Simulation summary

In experiments on TiO2 (phase not stated), the ionisation energy is 7.3 eV and the electron affinity is 3.9 eV. band alignment in G0W0 (on r2SCAN's bands) predicts that TiO2-II (111) (space group Pbcn, #60) has an ionisation energy by G0W0 of 8.56 eV and an electron affinity by G0W0 at the most stable face of 4.32 eV.
HSE (25% exact exchange in Si, 33% in Ge) defect energies with mass action gives silicon with zinc and phosphorus concentrations of 10^16.9 and 10^16 cm⁻³ respectively, grown at 1100 °C under a hydrogen partial pressure of 10^−2 bar and post-annealed at 675 °C a log10 of the holes per cm³ of 16.66 and a supersaturation of 0.261 eV.
r2SCAN meta-GGA predicts that hexagonal UAl2 (space group P63/mmc, #194) has a largest atomic moment of 1.91 μB, a magnetisation of 0.00 T, a size of the spin polarisation at Fermi level of 0.0 % and a lead of parallel spins over the best other order of -47.7 meV per magnetic atom.
r2SCAN meta-GGA predicts that YCuTe2 (space group P3m1) has a volume of 28.2 Å³/atom.
r2SCAN meta-GGA gives tetragonal BaZnBr4 (space group I41/a, #88) (gap: HSE06, wavelength: 589, thickness: 500) a calculated Kane energy of the transition across the least direct gap of 3.27 eV.
LDA predicts that H in Cu with 50 ppm Ti at 141 °C and −1.5 GPa (remark: positive pressure is hydrostatic tension) has a migration barrier of 0.418 eV, a trap's binding energy of 0.120 eV, a log10 of the apparent D in m²/s of -11.42 and a log10 of the permeability in mol/(m s Pa^½) of -14.13.
r2SCAN meta-GGA predicts that cubic RbCdF3 has a formation energy of -2.71 eV/atom.
r2SCAN meta-GGA gives cubic PaIr3Be (space group Pm-3m, #221) a shear modulus of 47 GPa and a Young's modulus of 132 GPa.
r2SCAN gives beryllium-doped BAs with a dopant concentration of 10^18.8 cm⁻³, annealed at 575 °C after growth at 900 °C, an anion share of 0.5 and a hydrogen partial pressure of 10^−3 bar (remark: in holes, at the solubility limit) a log10 of the doping limit per cm³ of 19.52.
r2SCAN meta-GGA predicts that orthorhombic NiPtGe (space group Pnma, #62) has a magnetic moment of 0.00 μB/atom.
r2SCAN+rVV10 gives orthorhombic AlTaO4 (space group Cmmm, #65) a formation energy of -3.21 eV/atom.
HSE (33% exact exchange) defect energies in mass action gives ZnTe with P impurities at 10^18.25 cm⁻³, grown at 550 °C under conditions corresponding to 0.6 on a scale from anion-poor (0) to anion-rich (1) (remark: an upper limit) a log10 of the compensating charge per cm³ of 12.